First-principles data

RhCd2Zn3 in P4/mmm
functional: SOGGA
DOS within ~0.4 eV of EF: 0.322 states/eV per atom

monoclinic Ti2Co2NiAl in P2/m
functional: PBEsol
DOS within ~0.4 eV of EF: 0.888 states/eV per atom

CrPt5 in P4/mmm
functional: HSE06
DOS within ~0.4 eV of EF: 0.627 states/eV per atom
spin polarisation in the vicinity of the Fermi level: 43.66 %
maximum atom-resolved spin moment: 3.292 μ_B

monoclinic MnWPt10 in C2/m
functional: PBEsol+SOC
remark: not the ground state; doubtful
DOS within ~0.4 eV of EF: 0.916 states/eV per atom

Hf4Nb4ZnIn in Cmmm
functional: LDA (VWN)
DOS within ~0.4 eV of EF: 0.913 states/eV per atom

TaTi2Si3C6 in P3m1
functional: MS2
remark: doubtful: the average over energy may be far from the value at the Fermi level itself, and can even change the other way
DOS within ~0.4 eV of EF: 0.262 states/eV per atom

orthorhombic MgNi2P2 in Fmmm
functional: optB86b-vdW
DOS within ~0.4 eV of EF: 0.431 states/eV per atom

tetragonal SrCoCu2O4 in P4/mmm
functional: optB88-vdW+U
DOS within ~0.4 eV of EF: 0.246 states/eV per atom
spin polarisation in the vicinity of the Fermi level: 43.68 %
maximum atom-resolved spin moment: 2.378 μ_B

orthorhombic AlSnCu in Ima2
functional: optB86b-vdW
DOS within ~0.4 eV of EF: 0.343 states/eV per atom
energy relative to the composition-weighted average of Al2Cu and Sn2Cu in their I4/mcm forms: 59.33 meV per atom

trigonal Sr2Au in P-3m1
functional: HSE06
DOS within ~0.4 eV of EF: 0.644 states/eV per atom
Γ-point frequency of the computational cell's topmost phonon branch: 107.0 cm-1

tetragonal CaHfZrIr2 in I-4m2
functional: LDA
DOS within ~0.4 eV of EF: 0.634 states/eV per atom

triclinic HfSnSe4 in P-1
functional: revTPSS
DOS within ~0.4 eV of EF: 0.268 states/eV per atom

trigonal Co5IrNi3 in P31m
functional: PBEsol
DOS within ~0.4 eV of EF: 1.290 states/eV per atom
spin polarisation in the vicinity of the Fermi level: -37.28 %
VRH shear modulus G: 126.1 GPa
Young's modulus (Voigt–Reuss–Hill average): 322.0 GPa
Γ-point frequency of the computational cell's topmost phonon branch: 285.4 cm-1
maximum atom-resolved spin moment: 1.725 μ_B

AlGaPN in I-4m2
functional: LDA
DOS within ~0.4 eV of EF: 0.313 states/eV per atom

monoclinic ZrV2Mo3 in P2/m
functional: HISS
DOS within ~0.4 eV of EF: 0.729 states/eV per atom

trigonal Mo4S2Se5Te in P3m1, on the lattice of Ti4S2Se5Te
functional: v2-sregTM
DOS within ~0.4 eV of EF: 0.694 states/eV per atom